{"formula": "Ca3Zn2In9", "sg": "Immm", "xc": "DFT-r2SCAN", "volume [Å3/atom]": 24.9}
{"formula": "KNaTeBr6", "sg": "P312", "xc": "r2SCAN+rVV10", "volume [Å3/atom]": 34.9}
{"formula": "BiGa2Al(BO3)4", "sg": "C2", "xc": "DFT-r2SCAN", "volume [Å3/atom]": 9.6}
{"formula": "Rh7Pt2", "sg": "P-31m", "xc": "DFT-r2SCAN", "volume [Å3/atom]": 14.1}